hybrid DFT (HSE06) predicts that Si on the C site in 3C-silicon carbide (F4̄3m, No. 216) (3C polytype, charge +1, spin 1/2, about Cs symmetry, nucleus: Si with 3 C at 1.86 to 1.88 Å and 1 Si at 2.16 Å, 2.16 Å from the atom with the most spin, mean of 2 alike) (remark: the isotropic part lacks core polarization) has a principal ²⁹Si hyperfine value (smallest in size) of 1.43 MHz, a principal ²⁹Si hyperfine value (middle in size) of 9.94 MHz and a principal ²⁹Si hyperfine value (largest in size) of 10.6 MHz.

hybrid DFT (HSE06) predicts that Li at an interstitial site neighboring a Zn substitutional in diamond cubic silicon (charge 0, spin 1/2, about C1 symmetry, nucleus: Si with 4 Si at 2.35 to 2.36 Å, 3.81 Å from the atom with the most spin) (remark: probably depends on the cell's size; the isotropic part lacks core polarization) has a principal ²⁹Si hyperfine value (smallest in size) of -3.10 MHz, a principal ²⁹Si hyperfine value (middle in size) of -3.26 MHz and a principal ²⁹Si hyperfine value (largest in size) of -13.7 MHz.